Simulation summary

The (001) surface of BiICl2 [C2/m] was studied in optB86b-vdW, where its E_vac − E_VBM equals 7.03 eV.

The (100) surface of Sr2Pb2Ti3O10 [Fmm2] was studied in r2SCAN+rVV10, where its E_vac − E_VBM equals 5.07 eV.

Within r2SCAN+rVV10, a CaIn2S4(0001) slab [P-3m1, No. 164] is found to have an E_vac − E_VBM of 5.92 eV.

a K2PdTe2(110) slab [Immm, No. 71] was studied in r2SCAN+rVV10, where its E_vac − E_VBM equals 3.77 eV.

Within r2SCAN, a cristobalite-type PON(010) slab [I212121, No. 24] is found to have an E_vac − E_VBM of 8.71 eV.

a Ba2MgB6O12(01-15) slab [R-3, No. 148] was studied in r2SCAN+rVV10, where its E_vac − E_VBM equals 5.92 eV.

Within r2SCAN+rVV10, a LaYTe3(101) slab [Pnma, No. 62] is found to have an E_vac − E_VBM of 5.56 eV.

a HfNF(001) slab [Pmmn, No. 59] was studied in r2SCAN+D4, where its E_vac − E_VBM equals 5.54 eV.

Within r2SCAN+rVV10, a KGeSiH(11-20) slab [P3m1, No. 156] is found to have an E_vac − E_VBM of 3.82 eV.

Within r2SCAN+rVV10, a TlYTe2(0001) slab [P-3m1, No. 164] is found to have an E_vac − E_VBM of 3.98 eV.

a CsSb4O6Cl(0001) slab [P6/mmm, No. 191] was studied in r2SCAN+rVV10, where its E_vac − E_VBM equals 6.21 eV.

a Cs3TeI(001) slab [P21/m, No. 11] was studied in r2SCAN+rVV10, where its E_vac − E_VBM equals 3.24 eV.

Within r2SCAN, a Hf7Ti4N12(0001) slab [R-3m, No. 166] is found to have an E_vac − E_VBM of 6.46 eV.

The (102) surface of B4AsP3 [I-42m] was studied in r2SCAN, where its E_vac − E_VBM equals 5.65 eV.

Within r2SCAN+rVV10, a CdI(0001) slab [P-3m1, No. 164] is found to have an E_vac − E_VBM of 5.98 eV.

a CuPO4(111) slab [C2/c, No. 15] was studied in r2SCAN+rVV10, where its E_vac − E_VBM equals 8.64 eV.

an Ac2O3(01-11) slab [P-3m1, No. 164] was studied in r2SCAN, where its E_vac − E_VBM equals 4.63 eV.

The (001) surface of TiOBr2 [C2/m] was studied in r2SCAN+rVV10, where its E_vac − E_VBM equals 7.11 eV.

a PoOBr2(001) slab [P21/m, No. 11] was studied in r2SCAN+rVV10, where its E_vac − E_VBM equals 7.57 eV.

Within r2SCAN+rVV10, the (101) surface of Cs2PdBr4 [I4/mmm] is found to have an E_vac − E_VBM of 5.61 eV.

a SrSF(001) slab [I4/mmm, No. 139] was studied in r2SCAN, where its E_vac − E_VBM equals 5.58 eV.

Within r2SCAN+rVV10, an AcAlN2(100) slab [P21/c, No. 14] is found to have an E_vac − E_VBM of 2.33 eV.

Within r2SCAN+rVV10, a TlCd2Cl7(0001) slab [R-3m, No. 166] is found to have an E_vac − E_VBM of 7.86 eV.

Within r2SCAN, a CaIrO3-type NaMgF3(130) slab is found to have an E_vac − E_VBM of 7.34 eV.